DFT results

We ran r2SCAN+rVV10 on the reaction O-H* + Y(MeCp)3 → O-Y(MeCp)2* + MeCpH (Y(MeCp)3 = tris(methylcyclopentadienyl)yttrium) on amorphous HfO2 with 6.7 OH per nm² (1.19 nm² cell) (remark: one patch of a glass that a learned potential made) and found that its Bader net atomic charge of the reacting H at the saddle point is 0.43 e and its Bader net atomic charge of the reacting Y at the saddle point is 2.02 e.